[DFT-r2SCAN] NbRh (P21/m), (010) face, 6.8 Å thick: work function = 4.55 eV
[PET-OMAD-S (machine-learned potential)] Ta2NbC3 (P-3m1): ΔE_f = -0.67 eV/atom
[DFT-PBEsol] VMnAl2 (F-43m), (110) face, 8.3 Å thick (remark: doubtful): computed energy gap = 0.00 eV
[DFT-r2SCAN] KCdCO3F (P-6c2), neutral O vacancy (V_O), cell size N_atoms = 42: average outward displacement of the defect's nearest neighbors = -0.234 angstrom, maximum change in position of a host atom = 0.676 angstrom
[DFT-r2SCAN] Ga2Sn2Bi (I4/mmm), (101) face, 7.5 Å thick: γ_surf = 0.31 J/m2
[DFT-r2SCAN] InAlSb2 (R3m), (11-20) surface, 9.0 Å film: γ_surf = 0.51 J/m2
[r2SCAN+rVV10+SOC] La9In3N2 (P-3m1): D(E) averaged from about 0.4 eV below to about 0.4 eV above E_F = 0.810 states/eV per atom
[LDA (VWN)] Ga5AlP4As2 (Pm): computed width of the largest electronic gap close to E_F = 1.186 eV, computed energy gap between occupied and unoccupied states = 1.186 eV
[DFT-PBEsol] PtBi2Se (R-3m): D(E) averaged from about 0.2 eV below to about 0.2 eV above E_F = 0.489 states/eV per atom, mean Fermi speed = 9.235 10⁵ m/s, Voigt–Reuss–Hill shear modulus = 22.13 GPa, Hill Young's modulus E_H = 60.95 GPa, C11 = 104.3 GPa, C12 = 55.34 GPa
[DFT (LDA)] Al5NAs3Sb (P1), Si substituting for Sb, 1 in 4 (remark: doubtful: it includes the strain energy of another functional's geometry): substitutional energy = 0.64 eV
[DFT-PBEsol] CuCoNiO4 (Imma), neutral Ni-on-Co antisite, 28-atom cell (remark: doubtful): total spin moment m_s of the cell = 0.151 μB, max. atomic spin moment m_s = 0.033 μB
[AM05] ZrTiN (Pmmn), N-site P (P_N), 1 out of 8 (remark: doubtful: it includes the strain energy of another functional's geometry): substitutional energy = 2.61 eV
[HSE12] MoMnGaC (P-3m1), (11-20) face, 5.9 Å thick: magnetization M = 0.90 μB per atom
[PET-OMat-S (machine-learned potential)] Ge2Si3C3 (Amm2), neutral interstitial Ge (Ge_i), supercell size: 32 atoms, reference: pure elements: E_form = 3.97 eV
[vdW-DF3-opt1] Ti4InC2P (P-6m2), Ti-site Ta (Ta_Ti) (site 2 of 2), 1 out of 16: D(E) averaged from about 0.4 eV below to about 0.4 eV above E_F = 0.465 states/eV per atom
[r2SCAN+rVV10] MgCuP (P63mc), (10-10) surface, 3.4 Å film: computed energy gap = 0.00 eV
[DFT-HSE06] BaFeP (P4/nmm), neutral Fe vacancy, 24-atom cell, from the pure elements (remark: doubtful: it includes the strain energy of another functional's geometry): E_form = 0.45 eV
[r2SCAN+D3(BJ)] Mg3N2 (R-3c), (11-20) face, 5.4 Å thick: γ_surf = 1.91 J/m2
[DFT (LDA)] MoCo2Cu (I4/mmm): D(E) averaged from about 0.4 eV below to about 0.4 eV above E_F = 0.796 states/eV per atom
[DFT (LDA)] Mo2SSe2Te (Cm), nanosheet, 3L (remark: doubtful): electron affinity χ = 3.85 eV
[r2SCAN+D3(BJ)] Al3B5N5P3 (Cm), sheet, 1 layer (remark: doubtful): electron affinity χ = 3.88 eV
[DFT-HSE06] CaPtP (P213), (001) surface, 9.3 Å film: D(E) averaged from about 0.2 eV below to about 0.2 eV above E_F = 0.292 states/eV per atom
[DFT-r2SCAN] GeSiCSn (Pm), neutral Sn vacancy (V_Sn) (site 1 of 2), cell size N_atoms = 32: D(E) averaged from about 0.4 eV below to about 0.4 eV above E_F = 0.114 states/eV per atom
[WC] NbAg (Pm-3m): volume per atom = 17.4 Å³ per atom